* Zn3Te4 in C2/c, (10-4) surface, slab: large: the study of adsorption in HSE06+D4 (starting from r2SCAN+rVV10's structures) adsorption energy E_ads of CO calculated using HSE06 with the D4 dispersion correction -0.43 eV
* Sr3Pu2O7 in Cmc21, (100) surface, slab: large: the study of adsorption in HSE06+D4 (starting from r2SCAN+rVV10's structures) adsorption energy E_ads of CO calculated using HSE06 with the D4 dispersion correction -1.17 eV
* AgCu2TaSe4 in P-42m, (101) surface: the study of adsorption in HSE06+D4 (starting from r2SCAN's structures) adsorption energy E_ads of CO calculated using HSE06 with the D4 dispersion correction -1.45 eV
* tetragonal Cu1 In1 S4 Ti1 in P4_122, (110) surface, slab: large: the study of adsorption in HSE06+D4 (starting from r2SCAN+rVV10's structures) adsorption energy E_ads of CO calculated using HSE06 with the D4 dispersion correction -0.62 eV
* triclinic Ge8 Hf1 Se24 Si3 in P1, (100) surface, slab: large: the study of adsorption in HSE06+D4 (starting from r2SCAN+rVV10's structures) adsorption energy E_ads of CO calculated using HSE06 with the D4 dispersion correction -0.80 eV
* monoclinic Ag8 Al5 F28 K2 Mn1 in P2/m, (010) surface: the study of adsorption in HSE06+D4 (starting from r2SCAN+rVV10's structures) (remark: on one of two sides that nearly tie) adsorption energy E_ads of CO calculated using HSE06 with the D4 dispersion correction -0.87 eV
* monoclinic F2 O1 Sn2 in C2/m, (110) surface: the study of adsorption in HSE06+D4 (starting from r2SCAN+rVV10's structures) adsorption energy E_ads of CO calculated using HSE06 with the D4 dispersion correction -0.14 eV
* tetragonal Ba4 Hf1 O8 Pd2 in I-4m2, (001) surface: the study of adsorption in HSE06+D4 (starting from r2SCAN's structures) adsorption energy E_ads of CO calculated using HSE06 with the D4 dispersion correction -0.88 eV
* BeAl2SiAs4 in I-4, (100) surface, slab: large: the study of adsorption in HSE06+D4 (starting from r2SCAN's structures) adsorption energy E_ads of CO calculated using HSE06 with the D4 dispersion correction -1.15 eV
* orthorhombic Co1 N2 Si1 in Pna2_1, (100) surface, slab: large: the study of adsorption in HSE06+D4 (starting from r2SCAN+rVV10's structures) adsorption energy E_ads of CO calculated using HSE06 with the D4 dispersion correction -0.97 eV
* monoclinic ordered MgZr0.5Ti0.5N2 in P2/m, (111) surface, slab: large: the study of adsorption in HSE06+D4 (starting from r2SCAN+rVV10's structures) adsorption energy E_ads of CO calculated using HSE06 with the D4 dispersion correction -1.02 eV
* rhombohedral Ag1 Ni1 O4 V1 in R-3, (0001) surface, slab: large: the study of adsorption in HSE06+D4 (starting from r2SCAN+rVV10's structures) adsorption energy E_ads of CO calculated using HSE06 with the D4 dispersion correction -1.05 eV